| Compound | Space group | System | Method | Remark | net μ_spin per cell [μ_B] | max. atomic spin moment ms [μ_B] |
|---|---|---|---|---|---|---|
| MnNiF4 | Cmmm | neutral manganese-on-nickel antisite (Mn_Ni), supercell of 24 atoms | RPBE | - | 8.999 | 4.519 |
| KSbS2 | C2/c | neutral sulfur-on-antimony antisite (S_Sb), supercell of 32 atoms | PBE | - | 0.999 | 0.267 |
| K2O6BrCl | R3m | neutral potassium vacancy (V_K) (site 1 of 2), supercell of 70 atoms | PBEsol | doubtful: the moment doesn't fit the electron count, so bands are partly filled on this k-mesh | 0.614 | 0.014 |
| Ruddlesden–Popper Sr3Ti2O7 | I4/mmm | La substituting for Sr (12-fold site), 1 in 12 | HSE06 | doubtful | 0.000 | 0.000 |